DFT results

[LAK on r2SCAN+rVV10 geometries] 2H-MoSe2 (P63/mmc) substitutionally doped with tellurium to 6.7×10²⁰ cm⁻³ (2.08% of the selenium sites), neutral dopants periodically arranged in the layered bulk, cell fixed to the undoped r2SCAN+rVV10 one, spin-orbit interaction omitted (remark: the same calculation in HSE06 missed its lab check): computed bandgap shift upon doping, measured between the host-like band edges = -0.017 eV
[HSE06 on r2SCAN geometries] CdTe (F-43m) with Na on 3.12% of the Cd sites (4.5×10²⁰ cm⁻³), periodic array of neutral dopants, at the undoped r2SCAN+rVV10 lattice, no spin-orbit coupling (remark: this method missed its lab check): computed bandgap shift upon doping, measured between the host-like band edges = 0.039 eV
[TASK on r2SCAN geometries] ZnO (P63mc) with Nb on 1.39% of the Zn sites (5.9×10²⁰ cm⁻³), periodic array of neutral dopants, at the undoped r2SCAN lattice, site symmetry m, no spin-orbit coupling (remark: the same calculation in HSE06 missed its lab check; another form is close in energy, and other methods may prefer it): computed bandgap shift upon doping, measured between the host-like band edges = -0.033 eV
[LAK on r2SCAN+rVV10 geometries] γ-InSe (R3m) with Zn on 6.25% of the In sites (1.1×10²¹ cm⁻³), bulk layered crystal, periodic array of neutral dopants, site beside 3 Se and 1 In (in its layer's lower half, along z), at the undoped r2SCAN+rVV10 lattice, site symmetry 3m, no spin-orbit coupling (remark: the same calculation in HSE06 missed its lab check; another form is close in energy, and other methods may prefer it): computed bandgap shift upon doping, measured between the host-like band edges = -0.095 eV
[r²SCAN] In2O3 (cubic, Ia-3) with a substitutional H content of 4.8×10²⁰/cm³ (1.04% of O lattice sites), periodic dopants in the neutral charge state, lattice vectors of the r2SCAN-relaxed undoped host, spin-orbit effects omitted (remark: the same calculation in HSE06 missed its lab check): computed bandgap shift upon doping, measured between the host-like band edges = 0.117 eV
[TASK on r2SCAN geometries] Ge-substituted InAlP2 (P-4m2, 6.25% of Al atoms replaced, dopant density 6.8×10²⁰ cm⁻³), ordered alloy, neutral dopants in a periodic supercell, undoped r2SCAN lattice parameters, without SOC (remark: not checked against measurements; other states lie between the host-like edges; the band edge that is followed isn't the host's outermost in this method): computed bandgap shift upon doping, measured between the host-like band edges = -0.009 eV
[TASK on r2SCAN geometries] SiGe (space group F-43m) doped with 7.3×10²⁰ cm⁻³ Zn occupying 3.12% of the Ge sublattice, ordered alloy, neutral dopants in a periodic supercell, undoped r2SCAN lattice parameters, without SOC (remark: the same calculation in HSE06 missed its lab check): computed bandgap shift upon doping, measured between the host-like band edges = -0.185 eV
[HSE06 on r2SCAN+rVV10 geometries] 2H-MoSe2 (P63/mmc) substitutionally doped with oxygen to 6.7×10²⁰ cm⁻³ (2.08% of the selenium sites), neutral dopants periodically arranged in the layered bulk, cell fixed to the undoped r2SCAN+rVV10 one, spin-orbit interaction omitted (remark: this method missed its lab check): computed bandgap shift upon doping, measured between the host-like band edges = -0.001 eV
[TASK on r2SCAN geometries] Zr_Ga-doped α-Ga2O3 (R-3c) at 6.25% Ga-site occupancy (2.6×10^21 cm^-3), periodic dopants in the neutral charge state, lattice vectors of the r2SCAN-relaxed undoped host, spin-orbit effects omitted (remark: the same calculation in HSE06 missed its lab check; dopant states pin the Fermi level, so the carrier count is an estimate): computed bandgap shift upon doping, measured between the host-like band edges = 0.239 eV
[LAK on r2SCAN geometries] Mo_Ga-doped α-Ga2O3 (R-3c) at 3.12% Ga-site occupancy (1.3×10^21 cm^-3), periodic dopants in the neutral charge state, lattice vectors of the r2SCAN-relaxed undoped host, spin-orbit effects omitted (remark: not checked against measurements; other states lie between the host-like edges): computed bandgap shift upon doping, measured between the host-like band edges = 0.136 eV
[HSE06 on r2SCAN geometries] ZnTe (F-43m) with 6.25% of the Zn atoms replaced by Na (1.1×10²¹ cm⁻³), regular array of uncharged dopant atoms, r2SCAN+rVV10-optimized cell of the undoped host, spin-orbit effects omitted (remark: this method missed its lab check): computed bandgap shift upon doping, measured between the host-like band edges = 0.028 eV